Calculated properties

formula & space group & case & functional & energy of formation [eV/atom] & experimental value \\
\hline
In₂B & P-1 & without spin polarization & r2SCAN meta-GGA & 0.0 & - \\
Zn₃AlAs₃ & Cm & - & r2SCAN+rVV10 & -0.3 & - \\
titanium borate (TiBO₃) & C2/c & - & r2SCAN meta-GGA & -2.9 & - \\
Mg₂MnVO₄ & P2/m & - & r2SCAN+U & -2.5 & - \\
Th₃SeS₂ & I4/mmm & - & r2SCAN meta-GGA & -1.9 & - \\
Ca₂NiMoO₆ & R3 & - & r2SCAN+U & -2.4 & - \\
CrHfNSe₂ & C2/m & - & r2SCAN+rVV10 & -1.3 & - \\
ScHfPt₆ & R-3m & - & r2SCAN meta-GGA & -1.1 & - \\
monoclinic yttrium oxide & - & without spin polarization & r2SCAN+U & -3.9 & Y2O3 (cubic, Ia-3): formation enthalpy = -1905 kJ/mol (298 K) \\
Ba₃Sr₅Si₁₆ & Pm & - & r2SCAN meta-GGA & -0.4 & - \\
LuMnAl & Imma & - & r2SCAN meta-GGA & -0.4 & - \\
Sn₄As₂Se & R-3m & - & r2SCAN+rVV10 & -0.1 & - \\
Pt2TiGe & Pnma & - & r2SCAN meta-GGA & -0.7 & - \\
BeSn₂N₂ & P2₁ & - & r2SCAN+rVV10 & -0.2 & - \\
Hf₂ZnSi₄ & Cmcm & - & r2SCAN meta-GGA & -0.4 & - \\
MgFeCu2 & Cm & - & r2SCAN meta-GGA & 0.0 & - \\